Simulation summary

Cd2MgZn7Te10 (space group Pm) | DFT (LDA) (remark: doubtful: it includes the strain energy of another functional's geometry) | mixing enthalpy with respect to R3m CdZn4Te5 and R3m CdMg4Te5 5.851 meV per atom